First-principles data

(100) EuPd2Si2 surface (space group I4/mmm, tetragonal), 4.2 Å film by PW91 -> vacuum work function 3.79 eV
(110) B1 ZnO surface, 7.5 Å film by DFT-PBEsol -> ⟨dNN⟩ 2.057 Å, slab thickness d between the centres of the outermost atoms 5.911 Å, min. internuclear distance 2.037 Å
(010) TiRuO4 surface (space group Cmmm, orthorhombic), 13.3 Å film by DFT-r2SCAN -> magnetic moment 0.33 μB/atom
Al2O3 (space group R3m, rhombohedral), V_{O} (q = 0) (site 1 of 3), 35-atom cell, O-rich by DFT (LDA) (remark: doubtful: it includes the strain energy of another functional's geometry) -> E_f 6.42 eV
(100) famatinite-type Cu3SbSe4 surface, 5.6 Å film by DFT-r2SCAN -> E_surf 0.57 J/m²
B2 AlRu (space group Pm-3m), Cu substituting for Ru, 1 in 16 by revTPSS (remark: doubtful) -> density of electronic states g(E) within roughly 0.4 eV on either side of the Fermi level 0.660 states/eV per atom
Co3NiSi8 (space group Cmmm, orthorhombic), Co_{i} (q = 0), 24-atom cell by DFT-PBEsol -> maximum host-atom displacement 0.087 Å
(100) LaSi2TaO8 surface (space group I-4m2, tetragonal), 3.4 Å film by DFT-PBE -> E_vac − E_CBM 5.00 eV
LaCu3Pt2 (space group P6/mmm, hexagonal) by DFT-r2SCAN -> volumetric mass density 11.82 g/cc, ⟨dNN⟩ 2.677 Å, cell length a 5.245 Å, lattice parameter c 4.244 Å, mean interatomic distance between copper and its 6 nearest neighbouring atoms 2.612 Å, mean interatomic distance between platinum and its 6 nearest neighbouring atoms 2.607 Å
orthorhombic TlI, two-dimensional structure, 1 layer by rev-vdW-DF2 -> ⟨dNN⟩ 3.299 Å, distance between the outermost atomic planes 3.478 Å, cell length a 4.927 Å
Sc2InN3 (space group P-3m1, trigonal), Pb_{In}, 1 in 6 by DFT-PBE -> cell length a 3.257 Å, lattice parameter c 15.92 Å, average distance from the dopant site to its 6 nearest neighbors 2.419 Å, ΔV/V (per-atom volumes) 1.361 %
AlInGaB3N3P3 (space group P3, trigonal) by PBE+D3(BJ) -> CBM effective mass 0.26 m0
(100) YMnSi surface (space group P4/nmm, tetragonal), 5.8 Å film by PET-OMat-S (machine-learned potential) -> E_surf 1.47 J/m²
Ga2Al2SnO8 (space group C2/m, monoclinic) by DFT-PBE -> bulk modulus B0 148 GPa
Cd2SSe (space group P4/mmm, tetragonal) by DFT-PBEsol -> cell length a 3.900 Å, lattice parameter c 5.519 Å, volumetric mass density 6.643 g/cc, ⟨dNN⟩ 2.758 Å, min. internuclear distance 2.758 Å
(11-20) Cd2HgS2Te surface (space group P3m1, trigonal), 4.3 Å film by PW91 -> E_vac − E_CBM 3.80 eV
(11-20) NiCoSi4 surface (space group R-3m, rhombohedral), 7.6 Å film by DFT-PBE -> density of electronic states g(E) within roughly 0.2 eV on either side of the Fermi level 0.441 states/eV per atom
Sn2SSe, sheet by DFT-PBEsol -> E_vac − E_CBM 3.36 eV
FeMo2 (space group P-3m1, trigonal) by DFT-PBE -> density of electronic states g(E) within roughly 0.2 eV on either side of the Fermi level 0.717 states/eV per atom, ⟨vF⟩ 4.783 10⁵ m/s, spin polarization near the Fermi level 18.82 %, maximum local spin moment 2.351 μ_B
GeSi3 (space group P2/m, monoclinic) by PBE0@PBE -> computed band-gap energy 1.35 eV
Hf3N4 (space group I4_1/amd, tetragonal), Bi_{Hf} (4-fold site), 1 in 12 by PET-OMat-S (machine-learned potential) -> substitution energy E_sub 6.06 eV
Zr2AlC MAX phase (space group P6_3/mmc, hexagonal) by vdW-DF-cx -> density of electronic states g(E) within roughly 0.4 eV on either side of the Fermi level 0.426 states/eV per atom
SeS5 (space group C2) by PBE+D3(BJ) -> volumetric mass density 2.774 g/cc, ⟨dNN⟩ 2.105 Å, cell length a 11.79 Å, b-axis lattice constant 4.177 Å, lattice parameter c 7.577 Å, ∠(a, c) of the conventional cell 129.9 deg
AgCuIn4 (space group I422), neutral Ag vacancy, 24-atom cell, from the pure elements by PBE+D4 (remark: doubtful: it includes the strain energy of another functional's geometry) -> E_f 0.32 eV
MoReS3Te (space group P3m1, trigonal), V_{Te} (q = 0), 24-atom cell by PBE+D3(BJ) -> average nearest-neighbor outward relaxation at the defect site -0.078 Å, maximum host-atom displacement 0.078 Å
SnHfGeSiO8 (space group P2, monoclinic) by DFT (LDA) (remark: doubtful: it includes the strain energy of another functional's geometry) -> mixing energy relative to SnGe2SiO8 and SnHf2SiO8 in the P2 structure 37.52 meV atom⁻¹
(110) Lu2Si2O7 surface (space group C2/m, monoclinic), 15.9 Å film by PW91 (remark: doubtful: it includes the strain energy of another functional's geometry) -> E_surf 1.07 J/m²
CuAl7 (space group C2/m, monoclinic) by PBE+D4 -> density of electronic states g(E) within roughly 0.4 eV on either side of the Fermi level 0.365 states/eV per atom
WSSe (space group P3m1, trigonal), two-dimensional structure, 1 layer by PBE+D3(BJ) -> cleaving energy 0.58 J/m²
Lu3GaO6 (space group R-3, rhombohedral), V_{O} (q = 0) (site 1 of 2), 40-atom cell by DFT-HSE06 -> computed widest gap in the density of states around EF 3.882 eV, computed energy separation between the highest filled and lowest empty states 3.882 eV
ZrSnS4 (space group P2/m), sheet, 1 layer by PW91 -> E_vac − E_CBM 6.43 eV
Ni2GaAs (space group Pmn21) by DFT (LDA) -> atomic volume 12.8 Å^3/atom